DFT results

Crystal & Method & Remark & E_elec(products) − E_elec(reactants) [eV] & Reaction free energy at 200 °C with each gas at 1 bar [eV] & Reaction free energy at 300 °C with each gas at 1 bar [eV] & Reaction free energy at 400 °C with each gas at 1 bar [eV] \\
\hline
reaction 4 Zn(C2H5)2(g) + RuCl4(g) → Ru(s) + 4 Zn(C2H5)Cl(g) + 4 C2H4(g) + 2 H2(g) & optB88-vdW//rev-vdW-DF2 & this method missed its lab check, putting depositions too far uphill & -2.42 & -6.16 & -6.82 & -7.47 \\